Simulation summary

At the r2SCAN level, tetragonal Ni2PtCoFe2 [P4mm, tetragonal] shows a mean density of states in a window of roughly ±0.2 eV centred on EF of 0.778 states/eV per atom, a spin polarization around the Fermi energy of -61.08 %, a highest spin magnetic moment among all atomic sites of 3.053 μB and an orbital moment m_orb of the most strongly magnetic element of 0.058 μB.
According to PBEsol, Au3In4Sn [P4mm] (on the lattice of Cu3In4Sn) (remark: doubtful) has a mean density of states in a window of roughly ±0.2 eV centred on EF of 0.357 states/eV per atom.
According to r2SCAN, cubic TiK2PoO6 [Fm-3m, cubic] has a formation energy of -1.92 eV per atom.
According to PBEsol, Ba2Ni3O5 [Cmmm] has a density ρ of 6.237 g cm⁻³, a mean NN distance of 2.029 Å, a lattice parameter a of 3.776 Å, a unit cell dimension b of 19.11 Å, a lattice parameter c of 3.915 Å and an average Ni-site bond length (4 nearest neighbors) of 1.879 Å.
According to PET-OMAD-S+D3(BJ) (machine-learned potential), wurtzite ZnTe (-1% uniaxial strain along [11-20]) has an elastic strain energy of 0.577 meV atom⁻¹ and a longitudinal stress in uniaxial tension (+) or compression (−) of -0.682 GPa.
At the PBEsol level, Ti2CuAl2 [I4mm] (-2% biaxial strain in the (001) plane) shows a theoretical band gap of 0.00 eV.
At the r2SCAN+rVV10 level, trigonal ReHfS2Se2 [P-3m1, trigonal] shows a mean density of states in a window of roughly ±0.2 eV centred on EF of 0.602 states/eV per atom, a spin polarization around the Fermi energy of 43.46 % and a highest spin magnetic moment among all atomic sites of 1.406 μB.
According to HSE06, tetragonal GaCd2LiS4 [I-4, tetragonal] (+3% biaxial strain in the (001) plane) has an ε⊥ (normal to the (001) plane) of -3.863 %.